DFT results

α-cristobalite SiO2(101) with single silanols (one OH per surface Si) at 4.9 per nm², reaction O-GeMe3* + O3 → O-GeMe2(OOOMe)* (oxidant's insertion; following O-H* + GeMe4 → O-GeMe3* + CH4; the grafted Ge is bonded to one O of the surface), lateral cell area of 1.63 nm² by HSE06-D3(BJ)//r²SCAN+rVV10 (remark: not checked against measurements; one determinant describes ozone poorly) -> activation barrier (from the adsorbed state) 1.14 eV, transition-state energy (relative to the separated reactants) 0.96 eV, reverse barrier 3.38 eV, overall barrier (largest rise from any state to a later one) 1.14 eV